First-principles data

We ran r²SCAN+U+rVV10 on LiCr5Si8O24 in C2 (remark: the magnetic order is undecided) and found that its maximum local magnetic moment is 2.50 Bohr magnetons, its net magnetization is 0.43 T and its min(E_non-FM) − EFM is 0.0 meV per magnetic atom.
When AuInHfO5 in C2/c is calculated with r²SCAN, the formation energy per atom is -2.00 eV atom⁻¹.
Experiment gives B2O3 (phase not stated) a formation enthalpy of -306.1 kcal/mol (298 K). When hexagonal B2O3 in #169 is calculated with r²SCANh, the formation energy per atom is -2.48 eV atom⁻¹.
We ran r²SCAN+rVV10 on monoclinic BiO2 (bismuth oxide) in #15 and found that its ρ is 9.54 g/cm^3 and its cohesive energy of the solid is 3.92 eV atom⁻¹.